Calculated properties

wurtzite InSb (P63mc)
functional: r2SCAN+rVV10
bulk modulus: 46 GPa
observed: InSb (zincblende, F-43m): bulk modulus 47.4 GPa

orthorhombic Ti-V-Al compound Ti3V2Al3 (Immm, orthorhombic)
functional: DFT (r2SCAN)
elastic constant (C11): 144 GPa
elastic constant (C12): 113 GPa
elastic constant (C13): 98.8 GPa
elastic constant (C22): 243 GPa
elastic constant (C23): 16.1 GPa
elastic constant (C33): 224 GPa

orthorhombic rubidium magnesium sulfide (Rb2Mg3S4) (Ibam, orthorhombic)
functional: r2SCAN+rVV10
electrons per atom (filled shells, Rb 4p): 6.0
band centre from the valence band top (filled shells, Rb 4p): -9.92 eV
electrons per atom (filled shells, S 3p): 5.4
band centre from the valence band top (filled shells, S 3p): -1.15 eV

tetragonal Hf-Pt-Cu compound HfPt2Cu (P4/mmm, tetragonal)
functional: DFT (r2SCAN)
mean Bader charge (Hf): 1.93 e
mean Bader charge (Pt): -1.06 e
mean Bader charge (Cu): 0.19 e